{"compound": "TlSbTe2", "space_group": "R-3m, no. 166", "method": "r2SCAN", "formation energy per atom [eV per atom]": -0.3}
{"compound": "FeSb2O6", "space_group": "P42/mnm", "method": "r2SCAN", "formation energy per atom [eV per atom]": -1.6}
{"compound": "Mg18Zn8MnO27", "space_group": "R-3m", "method": "r2SCAN", "formation energy per atom [eV per atom]": -2.5}
{"compound": "NbGdNaKO5", "space_group": "P4/nmm, no. 129", "method": "r2SCAN", "formation energy per atom [eV per atom]": -2.9}
{"compound": "MoTeSe", "space_group": "P63mc, no. 186", "method": "rev-vdW-DF2", "formation energy per atom [eV per atom]": -0.4}
{"compound": "RuZr3O", "space_group": "Cmcm, no. 63", "method": "r2SCAN", "formation energy per atom [eV per atom]": -1.4}
{"compound": "SnHgAg2Te3S", "space_group": "Cm, no. 8", "method": "r2SCAN+rVV10", "formation energy per atom [eV per atom]": -0.2}
{"compound": "GaBa2GeP", "space_group": "P21/m, no. 11", "method": "r2SCAN", "formation energy per atom [eV per atom]": -0.9}